DFT results

Formula & Space group & System & Theory & DOS within ~0.2 eV of E$_F$ [states/eV per atom] \\
\hline
MgSc2Ir & P4/mmm & (110) surface, 13.2 Å film & PBEsol & 0.672 \\